{"compound": "tetragonal Ir2PdSi2", "space_group": "#127", "method": "r2SCAN+SOC", "electronic DOS in a window of about ±0.4 eV centered on the Fermi energy [states/eV per atom]": 0.328}
{"compound": "hexagonal BaCaGa2Si2", "space_group": "#194", "system": "neutral Ba vacancy (VBa), calculated in a cell of 36 atoms", "method": "r2SCAN-L", "electronic DOS in a window of about ±0.4 eV centered on the Fermi energy [states/eV per atom]": 0.344}